Calculated properties

DFT (PBEsol) run on Sc2TiAlC in P4/mmm (remark: without LO-TO splitting) finished: highest phonon wavenumber at q = 0 (without LO–TO splitting) = 604 cm⁻¹
hybrid DFT (HSE06) run on YPdZnGe2 in I-4m2 finished: lowest zone-centre optic mode frequency (negative when imaginary) = 60.12 cm⁻¹
MACE-MPA-0 (machine-learned potential) run on LaSc2NSe2 in P-3m1 finished: lowest zone-centre optic mode frequency (negative when imaginary) = 81.87 cm⁻¹
DFT (PBEsol) run on SrYAu2Cu2 in P-3m1 finished: bulk modulus = 70 GPa
hybrid DFT (HSE06) run on Ir2CuNiAl4 in C222 (remark: without LO-TO splitting) finished: highest phonon wavenumber at q = 0 (without LO–TO splitting) = 511 cm⁻¹
DFT (PBEsol) run on zinc-blende ZnS, (110) in-plane biaxial strain of -1% finished: strain energy = 2.265 meV atom⁻¹, average in-plane stress (tensile positive) = -1.497 GPa
optB88-vdW run on RhNi2Sn in P4/mmm finished: N(E) within ~0.2 eV of E_F = 1.074 states/eV per atom, Fermi-surface average of v_F = 2.118 10⁵ m/s, spin polarization around the Fermi energy = -22.62 %, largest local magnetic moment (spin contribution) = 0.224 Bohr magnetons
HSEsol run on W2Ti2S7Se in P3m1 finished: calculated band gap = 0.0 eV